orthorhombic Ge1 Hf2 O8 Zr1 [C222]
functional: DFT-r2SCAN
volume per atom: 13.1 Å³ per atom

tetragonal scandium niobate [P-4m2]
functional: CHGNet 0.3.0 (machine-learned potential)
volume per atom: 10.9 Å³ per atom

orthorhombic Cd1 O8 Sn2 Zn3 [Imm2]
functional: DFT-PBEsol
unit-cell parameter a: 6.107 angstrom
unit cell dimension b: 6.334 angstrom
cell parameter along the c axis: 8.881 angstrom
D_calc: 6.516 g/cm3
average nearest-neighbour interatomic distance: 2.056 angstrom

rhombohedral Hg1 Pb1 S2 [R-3m], 6 GPa
functional: PET-OMAD-S (machine-learned potential)
remark: without LO-TO splitting
top zone-centre optical mode: 250 cm⁻¹

monoclinic Al3 Ga1 O8 Zn2 [Cm], +0.75% (001) biaxial strain
functional: DFT-PBE
volume per atom: 10.5 Å³ per atom

trigonal Mg1 Pb1 Se1 Te1 [P3m1]
functional: HSE06@PBE
calculated minimum direct band gap: 1.853 eV

Zr2CIn MAX phase [P63/mmc]
functional: DFT-r2SCAN
single-crystal elastic constant C33: 232.9 GPa
single-crystal elastic constant C44: 80.58 GPa
Voigt-Reuss-Hill Poisson ratio ν_VRH: 0.213
polycrystalline longitudinal elastic wave velocity vl: 5.941 km s⁻¹
shear sound speed (polycrystalline): 3.588 km s⁻¹
ΘD (elastic): 447.3 K

stishovite (silica) [P42/mnm], 1.5 GPa
functional: BKS (force field)
ΔH relative to Fd-3m: -221.2 meV/atom

rhombohedral Ge4 N8 Si1 Sn1 [R3m], -0.5% (0001) biaxial strain
functional: DFT-PBEsol
calculated minimum direct band gap: 1.522 eV

molybdenum diselenide, nanosheet, +2.4% in-plane uniaxial strain perpendicular to the shortest lattice vector
functional: DFT-PBEsol
effective mass of electrons: 0.51 m₀

NaCl-type potassium bromide
functional: WC
calculated minimum direct band gap: 4.370 eV
experimental value: band gap = 7.6 eV

tetragonal Fe3 Ni1 Pd1 Pt1 [P4mm]
functional: DFT-PBEsol
remark: not the ground state
volume per atom: 12.7 Å³ per atom

rhombohedral Fe3 Li3 O8 Pd1 [R-3m], -0.8% (0001) biaxial strain
functional: DFT-r2SCAN
largest on-site spin moment: 4.109 μ_B
strain energy: 1.506 meV/atom
average in-plane stress (tensile positive): -2.756 GPa

In3Al3As3Bi2Sb [Cm], on the lattice of Ga3Al3As3Bi2Sb
functional: DFT-PBE
DOS within ~0.4 eV of EF: 0.126 states/eV per atom

BaRhAgAs2 [I-4m2], -1.5% biaxial strain in the (001) plane
functional: DFT-PBE
unit-cell parameter a: 4.363 angstrom
cell parameter along the c axis: 12.02 angstrom
D_calc: 7.225 g/cm3
average nearest-neighbour interatomic distance: 2.756 angstrom
shortest As nearest-neighbour distance: 2.571 angstrom
first-shell As bond distance (max.): 2.571 angstrom

RhPtAl2 [P4/mmm], -2.25% biaxial strain in the (001) plane
functional: DFT-PBEsol
remark: without LO-TO splitting
top zone-centre optical mode: 376 cm⁻¹

tetragonal B1 Pt5 [I4/mmm]
functional: DFT-r2SCAN
remark: doubtful: it includes the strain energy of another functional's geometry
heat of formation: -0.02 eV per atom

Au7Cu3 [C2]
functional: WC
remark: doubtful: the k-mesh, or the interpolation on it, may be too coarse
DOS within ~0.2 eV of EF: 0.323 states/eV per atom

orthorhombic Ge2 Hf1 O8 Sn1 [Cmm2], +2.25% (001) biaxial strain
functional: DFT (LDA)
strain energy: 11.72 meV/atom
average in-plane stress (tensile positive): 7.822 GPa

Mo3TaS6Se2 [P3m1], -4.5% biaxial strain in the (0001) plane
functional: DFT-PBE
DOS within ~0.4 eV of EF: 0.191 states/eV per atom

cubic SZO [Pm-3m], 5 GPa
functional: DFT-r2SCAN
lowest optical phonon frequency at Γ (imaginary shown as negative): -53.52 cm⁻¹

rhombohedral Au1 Cs4 Ni6 Pb2 [R-3m]
functional: DFT-PBE
unit-cell parameter a: 6.514 angstrom
cell parameter along the c axis: 29.71 angstrom

TiSiO4 [P-3m1], at 4 GPa
functional: DFT-r2SCAN
effective mass of electrons: 1.28 m₀

berlinite aluminium phosphate, shear strain of +2.4% between the [1-100] and [11-20] directions
functional: DFT-PBE
strain energy: 0.812 meV/atom
shear stress: 0.757 GPa